DFT results

Compound; Case; Method; Transition-state Co–N bond length for the bond being broken [Å]; Magnitude of the imaginary vibrational wavenumber at the saddle point, slab kept rigid [cm-1]; net adsorbate charge at the transition state from Bader analysis [e]; E_ZPE(TS) − E_ZPE(IS) [eV]
the reaction Co(CH3CH(CH2)NC(CH3)NCH(CH3)CH3)* → Co* + CH3CH(CH2)NC(CH3)NCH(CH3)CH3* on Co(0001); -; rev-vdW-DF2; 2.79; 47; -0.85; -0.07
the reaction Co(CO)3(NO)* → Co(CO)3* + NO* on Si-terminated CoSi2(111) precovered with 16.1 Si per nm²; 1.12 nm² cell; rev-vdW-DF2; 2.58; 100; -1.60; -0.05